Simulation summary

DD-RSH-CAM predicts that the Ti interstitial in HZO (HfZrO4) (space group P-1) (ordered alloy) has a nearest-neighbour distance dNN of Ti (neighbour: O), charge -2 of 2.04 Å.

DD-RSH-CAM predicts that substitutional Ti on the Zn site in inverse spinel zinc orthostannate (space group P4122) (at the 4a Wyckoff position with 6 O nearest neighbours, average distance 2.13 Å) has a nearest-neighbour distance dNN of Ti (neighbour: O), charge +2 of 1.87 Å, a displacement of Ti from the lattice site in charge state +2 of 0.04 Å, a nearest-neighbour distance dNN of Ti (neighbour: O), charge +1 of 2.02 Å and a displacement of Ti from the lattice site in charge state +1 of 0.04 Å.